Computed values

Cs3BiCl6 (space group Fm-3m) | r²SCAN | formation enthalpy -1.82 eV per atom
MoMnO4 (space group #65) | GGA-PBE | formation enthalpy -1.81 eV per atom [observed: MoMnO4 (C2/m): formation enthalpy -284.8 kcal/mol (298 K, solution calorimetry)]
Li2TaSbO6 (space group R-3) | SevenNet-l3i5 (machine-learned potential) | formation enthalpy -2.18 eV per atom
Cs2SnGeBr6 (space group P4/mmm) | GGA-PBEsol | formation enthalpy -1.31 eV per atom
GdScO3 (space group #25) | GGA-PBE | formation enthalpy -3.24 eV per atom
BaPt2Ni2As6 (space group #15) | GGA-PBE | formation enthalpy -0.53 eV per atom
Mg2CrMoO8 (space group Amm2) | GGA-PBEsol | formation enthalpy -2.29 eV per atom
BaPbGe2O6 (space group #123) | MACE-MPA-0 (machine-learned potential) | formation enthalpy -1.82 eV per atom
TiTe (space group Fm-3m) | GGA-PBEsol (remark: not the ground state; doubtful) | formation enthalpy -0.38 eV per atom
In2Ga2SSe3 (space group P3m1) | PBE+D3(BJ) | formation enthalpy -0.53 eV per atom
ordered In0.75Ga0.25Se (space group #156) | LDA (remark: doubtful: it includes the strain energy of another functional's geometry) | formation enthalpy -0.50 eV per atom
ZrGeO4 (space group P21/c) | r²SCAN | formation enthalpy -2.67 eV per atom